{"formula": "FeNaO2", "sg": "#33", "xc": "optB88-vdW", "calculated smallest valence-to-conduction band separation at the same k-point [eV]": 1.57}
{"formula": "rocksalt NaCl", "sg": "#225", "measured": "C44 = 12.6 GPa (rocksalt, single crystal, adiabatic), C66 = 12.8 GPa (single crystal)", "xc": "AM05", "elastic constant C33 [GPa]": 45.9, "elastic constant C44 [GPa]": 11.9, "elastic constant C66 [GPa]": 11.9}